Computed values

Crystal & Symmetry & System & Method & Remark & Result \\
\hline
the gas-phase ligand exchange SiH2Cl2 + BH3 → SiH3Cl + BH2Cl & - & - & PBE0-D3(BJ)//ωB97X-D3(BJ) & not checked against measurements & ΔH$_{r}$(T = 298 K) -8.4 kJ/mol \\
elementary step SiH$_{3}$Br* → SiH$_{2}$Br* + H* on Si-terminated MoSi$_{2}$(10$\bar{1}$1) (hexagonal phase) & - & - & optB88-vdW//rev-vdW-DF2 & not checked against measurements & reaction energy for separately adsorbed reactants and products -0.70 eV \\
Cu_6 on clean RuO$_{2}$(110) & - & most stable cluster geometry obtained, surface reaction not included & r²SCAN+rVV10 & this method missed its lab check; the slab's magnetism may be an artefact & energy per atom to break the cluster up completely into isolated adatoms on the surface 0.99 eV; energy to remove one atom from the cluster as an isolated adatom 0.84 eV; E$_{f}$/atom, referenced to the bulk metal 0.69 eV; cluster binding energy per atom with respect to atoms in vacuum (> 0 if bound) 3.45 eV; fragmentation energy into adsorbed clusters of 4 and 2 atoms 0.59 eV; fragmentation energy into adsorbed clusters of 3 and 3 atoms 1.21 eV \\
amorphous Ga-Zn oxide (Ga:Zn = 1:1) & - & O atom (neighbours Ga at 1.90 Å (which has 3 O), Zn at 1.98 Å (4 O), Zn at 2.08 Å (4 O), Zn at 2.09 Å (4 O); 3.1 Å from the defect) at an O vacancy (charge +1; the missing O was bonded to 2 Ga and 2 Zn; nearest metals Ga at 1.8 Å, Ga at 1.8 Å, Zn at 2.3 Å, Zn at 2.4 Å and Zn at 3.5 Å) & HSE06 on r²SCAN geometries & a learned potential made the glass; this form is never the stable one in HSE06 & local s spin magnetization inside the PAW sphere 0.007 electrons; spin-up minus spin-down p occupancy of the atom's PAW sphere 0.047 electrons \\
F⁻-induced Ge–Si bond scission in the SiGe model cluster GeHF$_{2}$-SiH$_{3}$ in water & - & with 3 extra explicit water molecules and 1 M etchant, via an associative route & LC-ωPBE-D3(BJ)/SMD//B3LYP-D4 & this method missed its lab check & ΔG of the reactant complex vs. separated reactants (25 °C) 39.3 kJ/mol; relative free energy ΔG of the adduct IM1 at 25 °C (separated reactants taken as zero) 11.3 kJ/mol; G$_{rel}$(TS2) at 25 °C (Ge–O bond making, isolated reactants = 0) 71.3 kJ/mol; ΔG of the second intermediate vs. separated reactants (adduct, 25 °C) 70.5 kJ/mol; ΔG‡ for Ge-Si bond cleavage via TS3 measured from the separated reactants at 25 °C 165.5 kJ/mol; ΔG(INT3) vs. separated reactants (bond broken, new group on the center, 25 °C) 147.1 kJ/mol \\
anatase titanium dioxide & - & Fe dopant on a Ti site, charge +2, spin 2, about Cs symmetry, nucleus: O with 3 Ti at 1.91 to 2.00 Å, 4.28 Å from the atom with the most spin, mean of 2 alike & HSE06 & a lower, rearranged state exists & principal component of A(¹⁷O) with the smallest absolute value -0.33 MHz; ¹⁷O HFC principal value A$_{ii}$ (second largest in magnitude) -0.35 MHz; ¹⁷O A-tensor eigenvalue of largest magnitude -4.32 MHz; core correction A$_{1c}$ to the ¹⁷O Fermi-contact hyperfine coupling 1.00 MHz \\
Si$_{0.5}$Ge$_{0.5}$(100)-(2×1) slab with every dimer atom bonded to a single H & - & etch step (*Si)2(*SiH)GeH + H2O(g) → (*Si)(*SiH)GeH(OH) + *SiH (H2O breaking the Ge-Si back bond), site with one Ge atom initially bonded to one H (1.54 Å) and three Si (2.40, 2.41, 2.44 Å), 1.22 nm² surface cell & ωB97M-V//r²SCAN+rVV10 with a CCSD(T) cluster correction & not checked against measurements; one random arrangement of the alloy & initial-state adsorption energy E$_{ads}$ (negative values indicate binding) -0.24 eV; reaction energy from the separated reactants to the product 0.74 eV \\
gaseous Ru(NH2)2 & - & name: diamidoruthenium & B2GP-PLYP-D3(BJ)//ωB97X-D3(BJ) & not checked against measurements; a ground state's spin is unsure & ionization energy without geometry relaxation 7.43 eV; IE_ad 7.19 eV \\
zinc-blende gallium arsenide & - & Ga vacancy, charge -2, spin 1/2, about C3v symmetry, nucleus: As with 4 Ga at 2.45 to 2.48 Å, 4.03 Å from the atom with the most spin, mean of 3 alike & r²SCAN on HSE06 geometries & sensitive to the k-mesh & ⁷⁵As nuclear quadrupole coupling constant 8.10 MHz; Voronoi spin population of the atom 0.043 electrons \\
the gas-phase dissociation WO(OMe) → W(OMe) + O & - & - & r²SCAN-D4//ωB97X-D3(BJ) & not checked against measurements; a ground state's spin is unsure & bond dissociation energy D_0 8.15 eV \\
gas-phase dissociative ionization e⁻ + SiH3(SMe) → SiH3⁺ + SMe + 2 e⁻ & - & - & B2GP-PLYP-D3(BJ)//ωB97X-D3(BJ) & not checked against measurements & thermochemical threshold at 0 K 11.54 eV \\
W(110) (clean surface) & - & Mo atom (in ClMoO2; bonded to 2 O and Cl, and to 2 W of the surface) of reacted MoO2Cl2 (split into ClMoO2 (on W) and Cl (on W)), adsorption density 0.88 nm⁻² & r²SCAN ΔSCF on r²SCAN+rVV10 geometries & its lab check passed, but had no case like this; its calibration, in a metal, may not carry over; other products may be lower; less sure for a transition metal in a compound & Mo 3d5/2 BE (vs. E$_{F}$, one-point calibration to experiment) 228.55 eV \\
initially bare Al(111), after adsorbing 1.2 F per nm² & - & 0.83 nm² cell & r²SCAN+rVV10 & - & average Bader charge, before surface modification, on surface Al atoms that receive 1 added F 0.01 e; mean net atomic charge (Bader) after modification, surface Al with 1 added F neighbors 1.07 e; d$_{bb}$(Al–Al), mean over intact back bonds, before modification, surface Al bonded to 1 added F 2.833 Å; average length of the unbroken Al–Al back bonds after surface modification, for surface Al atoms with 1 added F attached 2.967 Å \\
gas-phase ligand-exchange reaction AlF$_{3}$ + SiH$_{3}$N(CH$_{3}$)$_{2}$ → Al(N(CH$_{3}$)$_{2}$)F$_{2}$ + SiH$_{3}$F & - & - & ωB97M-V//ωB97X-D3(BJ) & not checked against measurements & ΔH$_{r}$(T = 298 K) -0.3 kJ/mol; free enthalpy of reaction Δ$_{r}$G at 100 °C and 1 bar 2.7 kJ/mol; free enthalpy of reaction Δ$_{r}$G at 200 °C and 1 bar 3.7 kJ/mol; free enthalpy of reaction Δ$_{r}$G at 300 °C and 1 bar 4.9 kJ/mol; free enthalpy of reaction Δ$_{r}$G at 400 °C and 1 bar 6.0 kJ/mol \\
Ru(0001): cyclo[CCHCHCHCHCH]* → cyclo[CCCHCHCHCH]* + H* & - & - & RPBE//rev-vdW-DF2 & not checked against measurements & reaction energy for separately adsorbed reactants and products -0.09 eV \\
amorphous phase of In-Ga-Zn-O with 2:1:3 cation stoichiometry & - & O atom (bonded to 1 In, 1 Ga and 2 Zn at 1.89 to 2.25 Å), non-defective cell, melt-quench realization 1 & r2SCAN & such values missed their lab check; a learned potential made the glass & C_Q(¹⁷O) 3.35 MHz; electric field gradient asymmetry parameter 0.51 \\
CF$_{3}$C(O)$_{2}$CC(CF$_{3}$)O(ads) → CC(CF$_{3}$)O(ads) + CF$_{3}$C(O)O(ads) on Rh(211) & - & - & rev-vdW-DF2 & not checked against measurements & reaction energy for separately adsorbed reactants and products -1.81 eV \\
amorphous In-Ga-Zn oxide (In:Ga:Zn = 5:1:3) & - & O atom (bonded to 2 In and 2 Zn; 3.51 Å from the defect) at interstitial H (charge -1; as a hydroxyl; nearest metals Ga at 2.4 Å, Ga at 2.5 Å, In at 2.6 Å, Zn at 3.0 Å and In at 3.1 Å) & r2SCAN & such values missed their lab check; a learned potential made the glass; it may ionize in a larger cell; metals trap two of the electrons, and in HSE06 such forms are almost never as stable as charge +1; includes a lasting rearrangement of the glass & C_Q(¹⁷O) 3.80 MHz; electric field gradient asymmetry parameter 0.34 \\
aqueous cleavage of the Ga-O bond of [Ga(OH)3-OSi(OH)3]⁻ (a cluster model of a silicate of Ga) by HF with H3O⁺ & - & 3 additional explicit water molecules, 1 M preassociated etchant, incoming ligand binds to the metal first & LC-ωPBE-D3(BJ)/SMD//B3LYP-D4 & this method missed its lab check; includes the metal's uptake of water; the metal may hold too few waters; forms with a further bridge, which can be much lower, were left out & G(product complex) − G(separated reactants) at 25 °C -43.4 kJ/mol \\
aqueous-phase Si–C scission by OH⁻ in the SiF$_{3}$-CH(SiH$_{3}$)$_{2}$ cluster model of SiC or SiCO & - & with 3 extra explicit water molecules and 1 M etchant, via an associative route & DLPNO-CCSD(T)/CBS//B3LYP-D4 plus ωB97M-V/SMD solvation & this method missed its lab check; in ωB97M-V/SMD it lies below a neighboring minimum, so is no barrier from that side & ΔG(separated reactants → TS3) at 25 °C with 4 H transfers in TS3 47.2 kJ/mol \\
H$_{3}$PO$_{4}$-induced splitting of Si(OSiH$_{3}$)$_{3}$-OSiH$_{3}$ (SiO$_{2}$ model cluster) at its Si–O bond under aqueous conditions & - & with 3 extra explicit water molecules and 1 M etchant, via an associative route & B3LYP-D4/C-PCM & this method missed its lab check & free energy difference at 25 °C between the two points that fix the ωB97M-V barrier (upper minus lower) 74.8 kJ/mol \\
the gas-phase reaction Ti(NMe2)3(OH) → Ti(NMe2)2(OH) + NMe2 & - & - & a collision-limit estimate on r²SCAN-D4//PBE0-D3(BJ) & not checked against measurements & log10 of the upper limit to the high-pressure-limit rate constant (s⁻¹) at 200 °C -15.0; log10 of the upper limit to the high-pressure-limit rate constant (s⁻¹) at 300 °C -8.9; log10 of the upper limit to the high-pressure-limit rate constant (s⁻¹) at 400 °C -4.6 \\
gaseous Hf(MeCp)(NMe2)2⁺ & - & singlet, cation of: bis(dimethylamido)(methylcyclopentadienyl)hafnium & ωB97X-D3(BJ) & - & angle between two Hf–N bonds 111 deg \\
substitutional F at the O site in a-InGaZnO with In:Ga:Zn = 1:1:4 & - & E$_{F}$ = E$_{C}$, μ = ½E(F$_{2}$) and ½E(O$_{2}$), site with original d(O–Ga) = 1.86 Å, d(O–Zn) = 2.06 Å, d(O–In) = 2.09 Å & HSE06 (relaxed in HSE06) & a learned potential made the glass; not checked against measurements; one site in one model; may include the glass's own relaxation & formation energy in charge state +1 -1.07 eV \\
HfSiO4 & I41/amd & Sb on Hf's site & r²SCAN with HSE06 band edges & this method missed its lab check & maximum stable charge state 1 e; lowest thermodynamically stable charge state -1 e \\
fluorine interstitial impurity at the Σ75 asymmetric boundary in bcc molybdenum ((3 $\bar{4}$ 0)/(2 $\bar{1}$1 10), 52.2° misorientation) & - & site at rank 3 of 129 in descending stability according to a machine-learned interatomic potential, solute atoms per area 0.67 nm⁻² & PBEsol & not checked against measurements & ΔE$_{seg}$ (reference: solute at its most stable site in bulk Mo, negative = favourable) -2.75 eV \\
gaseous InCl2(PH3) & - & name: dichloro(phosphine)indium & binary-encounter-Bethe (BEB) theory on Hartree-Fock orbitals with an ωB97M-V threshold & not checked against measurements & Maxwellian electron-impact ionization rate coefficient at T$_{e}$ = 2 eV 5.1e-16 m³/s; Maxwellian electron-impact ionization rate coefficient at T$_{e}$ = 3 eV 3.8e-15 m³/s; Maxwellian electron-impact ionization rate coefficient at T$_{e}$ = 5 eV 2.3e-14 m³/s; Maxwellian electron-impact ionization rate coefficient at T$_{e}$ = 10 eV 1.1e-13 m³/s \\
reaction Ti(N(CH3)2)Cl* → TiCl* + N(CH3)2* on Si-terminated C54-TiSi2(111) & - & - & rev-vdW-DF2 & this method puts whole depositions too far uphill & reaction energy for separately adsorbed reactants and products -0.02 eV \\
amorphous InGaZnO$_{4}$ with a low mass density of 4.75 g cm⁻³ & - & O atom (bonded to 3 In and 1 Zn; 3.90 Å from the defect) at an O vacancy (charge +2; the missing O was bonded to 3 In; nearest metals In at 2.3 Å, In at 2.5 Å, In at 2.7 Å, Ga at 3.2 Å and Ga at 3.6 Å) & HSE06 on r²SCAN geometries & such values missed their lab check; a learned potential made the glass & C_Q(¹⁷O) 2.85 MHz \\
O interstitial at the coincidence-site-lattice interface between tetragonal MoSi$_{2}$(110) and N-terminated TiN(111) & - & solute coverage 1 atom per 0.71 nm², 4:9 coincidence cell, 0.1° rotation, TiN strained 0.9% and 0.6% & PBEsol & not checked against measurements; an idealized interface, with no sites tried inside the TiN & energy of the solute at its most stable segregation site minus that at an interstitial site in bulk MoSi$_{2}$ -3.44 eV \\
4H-silicon carbide & P6$_{3}$mc & Mn dopant on a Si site, charge-state-specific ground-state geometry & HSE06 & not checked against measurements & ΔE$_{f}$ (q = +1, E$_{F}$ = E$_{VBM}$) at a hydrostatic volume change ΔV/V$_{0}$ = -1.5% 28 meV; ΔE$_{f}$ (q = +1, E$_{F}$ = E$_{VBM}$) at a hydrostatic volume change ΔV/V$_{0}$ = +1.5% -30 meV; formation enthalpy change of the defect in charge state +1 with -2% equibiaxial strain in the (001) plane, Fermi energy at the valence-band edge 133 meV; formation enthalpy change of the defect in charge state +1 with +2% equibiaxial strain in the (001) plane, Fermi energy at the valence-band edge -6 meV; ΔE^f (q = +1, E$_{F}$ = E$_{v}$, σ ∥ [100], ε = -1%) 79 meV; ΔE^f (q = +1, E$_{F}$ = E$_{v}$, σ ∥ [100], ε = +1%) 18 meV \\
4-layer stack of MoSi2N4 in AbBcBbA BcCaCcB AbBcBbA BcCaCcB stacking & - & sites labeled bottom to top, uppercase for anions and lowercase for cations & rev-vdW-DF2 with spin-orbit coupling & not checked against measurements & contribution of layer 1 from the bottom to the conduction band minimum 0.00 %; contribution of layer 2 from the bottom to the conduction band minimum 100 %; contribution of layer 3 from the bottom to the conduction band minimum 0.00 %; contribution of layer 4 from the bottom to the conduction band minimum 0.00 % \\